Calculated properties

| Crystal | Symmetry | Theory | Result |
|---|---|---|---|
| Nb5Ru10AlB4 | #83 | r2SCAN | interband ε2 (3 eV) 30; interband ε2 (5 eV) 15 |
| La3CoAg | C2/m | r2SCAN | interband ε2 (0.5 eV) 86; interband ε2 (0.75 eV) 61; interband ε2 (1 eV) 44; interband ε2 (1.25 eV) 34; interband ε2 (1.5 eV) 30; interband ε2 (2 eV) 21 |
| Mg2TiRh4Ge | #123 | r2SCAN | interband ε2 (3 eV) 18; interband ε2 (5 eV) 9.3 |
| Y6Sb2AsSe3 | C2/m | r²SCAN+rVV10 | interband ε2 (0.5 eV) 30; interband ε2 (0.75 eV) 8.1; interband ε2 (1 eV) 3.4; interband ε2 (1.25 eV) 2.0; interband ε2 (1.5 eV) 1.9; interband ε2 (2 eV) 3.6 |
| MgSn5 | #12 | r2SCAN | interband ε2 (3 eV) 7.9; interband ε2 (5 eV) 1.4 |
| ScRu2Bi | #225 | r2SCAN | interband ε2 (0.5 eV) 23; interband ε2 (0.75 eV) 15; interband ε2 (1 eV) 14; interband ε2 (1.25 eV) 18; interband ε2 (1.5 eV) 24; interband ε2 (2 eV) 31 |
| Sn4Se3S2 | #12 | r²SCAN+rVV10 | interband ε2 (3 eV) 17; interband ε2 (5 eV) 7.5 |
| Ti8Ga4CN3 | #164 | r2SCAN | interband ε2 (0.5 eV) 45; interband ε2 (0.75 eV) 33; interband ε2 (1 eV) 30; interband ε2 (1.25 eV) 25; interband ε2 (1.5 eV) 22; interband ε2 (2 eV) 22 |
| TiNb14In | P4/mmm | r2SCAN | interband ε2 (3 eV) 18; interband ε2 (5 eV) 16 |
| Mg2Ni2Cu | #127 | r2SCAN | interband ε2 (0.5 eV) 27; interband ε2 (0.75 eV) 46; interband ε2 (1 eV) 28; interband ε2 (1.25 eV) 19; interband ε2 (1.5 eV) 23; interband ε2 (2 eV) 20 |
| Hf4PN3 | #194 | r2SCAN | interband ε2 (3 eV) 5.4; interband ε2 (5 eV) 5.8 |
| La4PtSe2S | P2/m | r²SCAN+rVV10 | interband ε2 (0.5 eV) 37; interband ε2 (0.75 eV) 26; interband ε2 (1 eV) 16; interband ε2 (1.25 eV) 11; interband ε2 (1.5 eV) 9.2; interband ε2 (2 eV) 3.8 |